| Compound | Symmetry | System | Method | Hole eff. mass (directional harmonic avg.) [m₀] |
|---|---|---|---|---|
| BaSnCO | P3m1 | on the lattice of PbSnCO | rev-vdW-DF2 | 1.476 |